First-principles data

With DFT-HSE06, we obtain for the (11-20) surface plane of HgZn4SeTe4 (R3m, rhombohedral) (6.4 Å thick) a calculated lowest direct band-gap energy E_dir of 2.275 eV.